r2SCAN+D3(BJ) gives BaPbI (barium lead iodide) (space group R$\bar{3}$m, No. 166) a volume of 43.8 Å³/atom.

HSE gives AgZn$_2$InSe$_4$ (silver zinc indium selenide) (space group I$\bar{4}$2m, No. 121) (-4.5% biaxial strain in the (001) plane) a volume of 24.6 Å³/atom.